First-principles data

Task: estimate the MACE-MPA-0 (machine-learned potential) result for tetragonal CoFeRu4Sc6 in #123 (superlattice, 1/1 stacking).
Answer: shear modulus (VRH average) 55.72 GPa, E_Hill 145.6 GPa, c11 239.4 GPa, c12 70.35 GPa, c13 71.46 GPa and c33 222.9 GPa

Q: What does EAM (force field) give for orthorhombic Pd3Cu3Co2 in #47 (superlattice, 1/1 stacking) (remark: doubtful: it relaxed to a cell whose proportions differ from the given one's by over 8%)?
A: The shear modulus (VRH average) is 46.52 GPa, the E_Hill is 126.3 GPa, the ν (Hill average) is 0.358, the longitudinal wave velocity of the polycrystalline aggregate is 4.562 km s⁻¹, the speed of sound (shear waves, polycrystal) is 2.148 km s⁻¹ and the Debye temperature from elastic constants is 306.7 K.

Q: What does PET-OMat-S (machine-learned potential) give for B2 AlPd?
A: The shear modulus (VRH average) is 50.62 GPa, the E_Hill is 136.4 GPa, the c11 is 183.6 GPa, the c12 is 130.9 GPa, the c44 is 78.29 GPa and the ν (Hill average) is 0.347.

Q: What does hybrid DFT (HSE06) give for B8 barium monoxide?
A: The shear modulus (VRH average) is 29.49 GPa, the E_Hill is 78.08 GPa, the c11 is 115.5 GPa, the c12 is 65.27 GPa, the c13 is 32.65 GPa and the c33 is 174.4 GPa.
Measurements on BaO (rock salt, Fm-3m) find a shear modulus of 36.7 GPa (280 K, adiabatic, Hill average of single-crystal constants, ultrasonic pulse).

Task: estimate the PET-OMAD-S (machine-learned potential) result for monoclinic BiHg2SbAs2 in #7 (superlattice, 2/2 stacking).
Answer: shear modulus (VRH average) 9.14 GPa, E_Hill 23.88 GPa, ν (Hill average) 0.306, longitudinal wave velocity of the polycrystalline aggregate 1.894 km s⁻¹, speed of sound (shear waves, polycrystal) 1.001 km s⁻¹ and Debye temperature from elastic constants 111.4 K

Task: estimate the PET-OMat-S (machine-learned potential) result for Y2Hf4C3N3 in P2/m (1 + 1 superlattice).
Answer: shear modulus (VRH average) 157.2 GPa, E_Hill 375.7 GPa, ν (Hill average) 0.195, longitudinal wave velocity of the polycrystalline aggregate 6.356 km s⁻¹, speed of sound (shear waves, polycrystal) 3.911 km s⁻¹ and Debye temperature from elastic constants 545.6 K

Task: estimate the PET-MAD-S 1.6 (machine-learned potential) result for Zr2WSiGe in Pmc21 (2 + 2 superlattice).
Answer: shear modulus (VRH average) 106.8 GPa, E_Hill 259.2 GPa, maximum zone-centre phonon frequency ω_max of the modelled cell 384.5 cm-1, ν (Hill average) 0.213, longitudinal wave velocity of the polycrystalline aggregate 5.724 km s⁻¹ and speed of sound (shear waves, polycrystal) 3.456 km s⁻¹

Q: What does PET-OMAD-S (machine-learned potential) give for monoclinic Zr2TeSe in #14 (superlattice, 2/2 stacking)?
A: The shear modulus (VRH average) is 45.62 GPa, the E_Hill is 118.4 GPa, the ν (Hill average) is 0.298, the longitudinal wave velocity of the polycrystalline aggregate is 4.639 km s⁻¹, the speed of sound (shear waves, polycrystal) is 2.489 km s⁻¹ and the Debye temperature from elastic constants is 295.6 K.

Task: estimate the MACE-MPA-0 (machine-learned potential) result for Nb2Ni3 in P4/nmm.
Answer: shear modulus (VRH average) 61.18 GPa, E_Hill 163.4 GPa, c11 191.8 GPa, c12 161.2 GPa, c13 123.4 GPa and c33 304.1 GPa
Experiment gives Nb2Ni3 (amorphous) a Young's modulus of 125 GPa.

Task: estimate the PET-OMat-S (machine-learned potential) result for trigonal SnCr6Ge in #164 (superlattice, 2/2 stacking).
Answer: shear modulus (VRH average) 66.55 GPa, E_Hill 176.2 GPa, ν (Hill average) 0.324, longitudinal wave velocity of the polycrystalline aggregate 5.697 km s⁻¹, speed of sound (shear waves, polycrystal) 2.907 km s⁻¹ and Debye temperature from elastic constants 409.6 K

Q: What does PET-OMAD-S (machine-learned potential) give for orthorhombic Ag3InSb in #59?
A: The shear modulus (VRH average) is 22.39 GPa, the E_Hill is 61.24 GPa, the maximum zone-centre phonon frequency ω_max of the modelled cell is 166.7 cm-1, the ν (Hill average) is 0.367, the longitudinal wave velocity of the polycrystalline aggregate is 3.399 km s⁻¹ and the speed of sound (shear waves, polycrystal) is 1.557 km s⁻¹.

Q: What does PET-OMat-S (machine-learned potential) give for CsRbCaMgSb2 in Pm (2 + 2 superlattice)?
A: The shear modulus (VRH average) is 11.15 GPa, the E_Hill is 27.80 GPa, the ν (Hill average) is 0.247, the longitudinal wave velocity of the polycrystalline aggregate is 2.994 km s⁻¹, the speed of sound (shear waves, polycrystal) is 1.736 km s⁻¹ and the Debye temperature from elastic constants is 168.6 K.

Q: What does PET-OMat-S (machine-learned potential) give for Ta2VRu in P4/mmm?
A: The shear modulus (VRH average) is 92.00 GPa, the E_Hill is 242.6 GPa, the c11 is 348.4 GPa, the c12 is 166.7 GPa, the c13 is 152.9 GPa and the c33 is 359.4 GPa.

Task: estimate the SevenNet-0 (machine-learned potential) result for cubic nickel digermanide (NiGe2) in #225.
Answer: shear modulus (VRH average) 17.26 GPa, E_Hill 48.98 GPa, c11 126.7 GPa, c12 87.19 GPa, c44 15.77 GPa and maximum zone-centre phonon frequency ω_max of the modelled cell 189.3 cm-1

Task: estimate the MACE-MPA-0 (machine-learned potential) result for monoclinic BiSnNiSb in #6 (superlattice, 1/1 stacking).
Answer: shear modulus (VRH average) 8.85 GPa, E_Hill 24.94 GPa, ν (Hill average) 0.409, longitudinal wave velocity of the polycrystalline aggregate 2.867 km s⁻¹, speed of sound (shear waves, polycrystal) 1.126 km s⁻¹ and Debye temperature from elastic constants 122.0 K

Q: What does PET-MAD-S 1.6 (machine-learned potential) give for tetragonal CaSrNa2Sb2 in #115 (superlattice, 1/1 stacking)?
A: The shear modulus (VRH average) is 16.49 GPa, the E_Hill is 41.20 GPa, the ν (Hill average) is 0.249, the longitudinal wave velocity of the polycrystalline aggregate is 3.862 km s⁻¹, the speed of sound (shear waves, polycrystal) is 2.232 km s⁻¹ and the Debye temperature from elastic constants is 225.8 K.

Q: What does PET-OMAD-S (machine-learned potential) give for orthorhombic BiAg2Sb in #51 (superlattice, 1/1 stacking) (remark: doubtful: it relaxed to a cell whose proportions differ from the given one's by over 8%)?
A: The shear modulus (VRH average) is 17.96 GPa, the E_Hill is 49.74 GPa, the maximum zone-centre phonon frequency ω_max of the modelled cell is 151.1 cm-1, the ν (Hill average) is 0.384, the longitudinal wave velocity of the polycrystalline aggregate is 3.100 km s⁻¹ and the speed of sound (shear waves, polycrystal) is 1.344 km s⁻¹.

Q: What does SevenNet-l3i5 (machine-learned potential) give for Ag2InGaO4 in P2/m (1 + 1 superlattice)?
A: The shear modulus (VRH average) is 33.02 GPa, the E_Hill is 90.59 GPa, the ν (Hill average) is 0.372, the longitudinal wave velocity of the polycrystalline aggregate is 4.846 km s⁻¹, the speed of sound (shear waves, polycrystal) is 2.188 km s⁻¹ and the Debye temperature from elastic constants is 305.0 K.

Task: estimate the PET-MAD-S 1.6 (machine-learned potential) result for rhombohedral In2Zn2Ca2Ba in #166.
Answer: shear modulus (VRH average) 20.57 GPa, E_Hill 50.81 GPa, c11 73.94 GPa, c12 20.59 GPa, c13 17.25 GPa and c33 41.42 GPa